Simulation summary

hydroxylated monoclinic HfO2(-111), with 2.3 terminal OH and 2.3 bridging OH per nm², HfCl4 adsorbed on a full inhibitor layer of aniline (bound by aniline + OH* → C6H6N* + H2O; 4.6 per nm²), less one molecule per cell,, 1.31 nm² cell, gas at 10 Pa / transition-state theory on HSE06-D3(BJ)//r2SCAN+rVV10 (remark: not checked against measurements; with estimated vibrations) / log10 θ_mol,eq (fractional, non-reactive) at 250 °C: -7.6
pristine TiN(100), reaction [C3H4F3S]* + MoO2Cl2 → Cl* + [C3H4F3S]MoO2Cl at a full inhibitor layer of CF3C2H4SH (bound by CF3C2H4SH → C3H4SF3* + ½ H2; 5.6 per nm²), simulation cell cross-section 1.78 nm² / rev-vdW-DF2//r2SCAN+rVV10 (remark: not checked against measurements; other bonds change too) / reaction energy from the separated reactants to the separated products: 0.17 eV
W(110) (clean surface), reaction SiMe2(tBu)(NMe2) → C8H20NSi* + H* (by C-H scission; SiMe2(tBu)(NMe2) = (tert-butyl)(dimethylamino)dimethylsilane), simulation cell cross-section 1.13 nm² / optB88-vdW//r2SCAN+rVV10 (remark: not checked against measurements) / ΔEr for forming the adsorbed products from the non-interacting reactants, with the surface annealed: -1.90 eV
amorphous SiO2 with 4.1 OH per nm², HfCl4 adsorbed on a full inhibitor layer of phenylphosphonic acid (bound by PhPO3H2 + OH* → PC6H6O3* + H2O; 3.4 per nm²), 1.45 nm² cell, gas at 10 Pa / transition-state theory on ωB97M-V//r2SCAN+rVV10 (remark: not checked against measurements; one patch of a glass that a learned potential made; the slab has a lower form; with estimated vibrations) / log10 θ_mol,eq (fractional, non-reactive) at 250 °C: 0.0
bare Cu(111), reaction Ta(NtBu)(NMe2)3 → C10H26N4Ta* + H* (by C-H scission; Ta(NtBu)(NMe2)3 = (tert-butylimido)tris(dimethylamido)tantalum) at a full inhibitor layer of aniline (bound by aniline → C6H6N* + ½ H2; 5.4 per nm²), 1.48 nm² cell, gas at 10 Pa / transition-state theory on optB88-vdW//r2SCAN+rVV10 (remark: not checked against measurements; a surface atom is drawn up, over an unknown barrier; from a constrained structure, not a true saddle; the final products' energy is unknown; with estimated vibrations) / log10(r_net / s⁻¹) per site at 150 °C, competing reactions neglected: -29.6 / log10(r_net / s⁻¹) per site at 250 °C, competing reactions neglected: -24.9 / log10(r_net / s⁻¹) per site at 350 °C, competing reactions neglected: -21.6
Ru(0001) (clean surface), reaction [C5H14NSi]* + Cu(hfac)2 → hfac* + [C5H14NSi]Cu(hfac)* (Cu(hfac)2 = bis(hexafluoroacetylacetonato)copper) at a full inhibitor layer of (dimethylamino)trimethylsilane (bound by SiMe3(NMe2) → SiC5H14N* + ½ H2; 1.9 per nm²), simulation cell cross-section 1.57 nm² / r2SCAN+rVV10 (remark: not checked against measurements; from a constrained structure, not a true saddle) / transition-state energy relative to the separated reactants: -0.31 eV